Computed values

We ran r²SCAN+rVV10 on one Zn atom on free-standing pristine hexagonal bilayer SiO2 (remark: this method missed its lab check) and found that its binding energy at the most stable site, relative to the free atom (positive = bound) is 0.12 eV, its ΔE_TS for atom permeation, referenced to the gas-phase atom is 0.84 eV, its energy of the Zn atom at its global minimum site, bulk Zn as reference is 1.57 eV and its transition-state energy for passing through the sheet, relative to bulk Zn is 2.52 eV.